DFT results

Formula  Space group  System  Functional  Electron affinity [eV]
orthorhombic Al₃As₂P  Imm2  (010) facet, 12.0-Å-thick slab  HSE06@PBE  4.08